Calculated properties

r²SCAN gives Mg3TiNi2 [Fd-3m] an E_form of -0.25 eV atom⁻¹.
MPB, on r²SCAN with the gap of HSE06 gives ordered Hf0.5Ti0.5O2 [C2/c, No. 15] a lower wavelength bound of a waveguide's anomalous-dispersion regime of 567 nm.
r²SCAN+rVV10 gives NaInSe2 [R-3m] a mass per unit volume of 5.19 g cm⁻³, an energy above the lowest-energy combination of other phases of -63 meV per atom and a cohesive energy of the solid of 3.31 eV atom⁻¹.
r²SCAN predicts that ZrBeSi [P6_3/mmc, No. 194] has a G-modulus of 123 GPa and a modulus of elasticity in tension of 288 GPa.
As measured, In0.5Al0.5Sb (alloy, F-43m) has a hole mobility of 80 cm²/(V s) (298 K, p-type). AMSET without the carriers' screening of phonons (r²SCAN's bands fitted to HSE06's, with spin-orbit coupling) gives InAlSb2 [I-42d] (temperature: 300, bands: hse06, carriers: holes, doping: 19) a μ_h (AMSET, 300 K) of 343 cm² V⁻¹ s⁻¹, a second-best-axis μ_p at room temperature computed with AMSET of 336 cm² V⁻¹ s⁻¹, a ratio of POP to total scattering rate for holes in the pristine crystal at room temperature of 87 %, an inverse hole lifetime due to polar phonons in the impurity-free crystal at room temperature of 12.4 per ps, a μ_p from AMSET at room temperature and 10¹⁹ holes/cm³ of 170 cm² V⁻¹ s⁻¹ and an electrical conductivity σ computed with AMSET for 10¹⁹ cm⁻³ hole doping at room temperature of 273 S/cm.
r²SCAN gives Mn3Sb [I4/mmm, No. 139] an E_form of -0.08 eV atom⁻¹.
GGA-PBEsol predicts that Pt9AuAs2Se6 [P1] has a mass per unit volume of 12.88 g cm⁻³, an energy above the lowest-energy combination of other phases of 43 meV per atom and a total density of states (TDOS) at E_F of 0.38 per eV per atom.
r²SCAN+U gives Ni4V2O9 (10-14) [P-3c1, No. 165] (remark: may be polar) a surface energy σ of 1.19 J m⁻².
r²SCAN+rVV10 gives HgAs [P-3m1, No. 164] a G-modulus of 12 GPa and a modulus of elasticity in tension of 32 GPa.
HSE06+D3 predicts that Bi2MgTe4 [R-3m, No. 166] has a calculated minimum direct band gap of 0.97 eV, a mass per unit volume of 7.48 g cm⁻³ and an energy above the lowest-energy combination of other phases of 7 meV per atom.
r²SCAN predicts that Ta6WMo5N8 (001) [Pmm2, No. 25] has a surface energy σ of 1.40 J m⁻².
r²SCAN+rVV10 predicts that GaAl3Sb4 [I-42m] has a K_0 of 57 GPa.
r²SCAN+rVV10 gives Sr4PtAs2 [I-42d, No. 122] (temperature: 300) a c-axis lattice thermal conductivity at room temperature from the Boltzmann transport equation with r2SCAN of 1.35 W/m-K.
r²SCAN predicts that Pt2Au4Ga [I4/mmm, No. 139] has a cell volume per atom of 16.4 A^3/atom.
r²SCAN+rVV10 gives PbPtSe3 [P2_1/m, No. 11] an E_form of -0.37 eV atom⁻¹.
HSE06 with spin-orbit coupling where it matters, over all directions predicts that InAsS3 [Pnma, No. 62] (carriers: electrons) has an electron effective mass m* of 0.43 m0.
r²SCAN predicts that Fe4CoNi [C2/m] has a mass per unit volume of 8.22 g cm⁻³, an energy above the lowest-energy combination of other phases of 82 meV per atom, a cohesive energy of the solid of 4.71 eV atom⁻¹ and a total density of states (TDOS) at E_F of 0.95 per eV per atom.
r²SCAN+rVV10 gives ScAl3(BO3)4 [R32, No. 155] a cell volume per atom of 8.7 A^3/atom.
r²SCAN predicts that NaHoF4 [I41/a] (gap: HSE06, wavelength: 589, thickness: 500) (remark: 4f levels left out) has a calculated Kane energy at the minimum direct band gap of 0.00 eV.
r²SCAN gives Ba2Ta6Nb9O32 [R-3, No. 148] (remark: the magnetic order is undecided) a net magnetization of 0.02 μ_B/atom.
HSE predicts that Sr4AlNbO8 [P2_1/c, No. 14] has a calculated energy gap of 4.59 eV.
r²SCAN+rVV10 gives ZnSe [P42/mnm] a net magnetization of 0.00 μ_B/atom.
strained cells' stresses (r²SCAN) predicts that Na2ZnSn4Ge [Cc, No. 9] (temperature: 600, bands: hse06, carriers: holes, doping: 19) has a longitudinal modulus used as AMSET input of 76 GPa.
r²SCAN+U gives cupric molybdate (CuMoO4) [P2_1/c, No. 14] (metal: Li) an onset voltage of reduction relative to lithium of 3.21 V and a first-step Li uptake capacity of 180 mAh/g.
r²SCAN predicts that ZrBeP2 [I-42d, No. 122] has a cell volume per atom of 20.6 A^3/atom.
r²SCAN predicts that Ca2ZrN2 [P-3m1, No. 164] has a K_0 of 87 GPa.
HSE predicts that AuAlSi2As4 [I-4] has a calculated minimum direct band gap of 1.22 eV.
r²SCAN gives Ni5Ag7Zn2Al2Ge2 [P4/mmm, No. 123] an E_form of -0.18 eV atom⁻¹.
r²SCAN gives Sr2EuMgSi2O8 [P-3] (remark: the magnetic order is undecided) a maximum magnetic moment on an individual atom of 6.86 μB, a volume magnetization μ_0M of 0.46 T and a magnetic energy difference ΔE = E_other − E_FM (lowest-energy other order) of 0.0 meV per magnetic atom.
r²SCAN gives Na4CaPd [Cmcm, No. 63] an E_form of -0.20 eV atom⁻¹.
r²SCAN predicts that Li16Cu5Al11 [I-43m, No. 217] has a reflectance contrast between polarisations at 633 nm of 0 points and a color coordinate difference a* − b* of 45.
r²SCAN+rVV10 gives the (01-18) surface of LuAgZn2Te4 [R3m] a surface energy σ of 0.51 J m⁻².